{"formula": "In2Al5AsSb6", "sg": "Cm", "xc": "PBEsol", "CBM effective mass [m0]": 0.07}
{"formula": "ZrSn3S8", "sg": "P-3m1, no. 164", "xc": "r2SCAN+D3(BJ)", "CBM effective mass [m0]": 0.57}
{"formula": "In3Ga9Te2SeS9", "sg": "P31m", "xc": "PBE+D3(BJ)", "CBM effective mass [m0]": 0.16}
{"formula": "AgInI4", "sg": "P2/m, no. 10", "xc": "r²SCAN", "CBM effective mass [m0]": 0.74}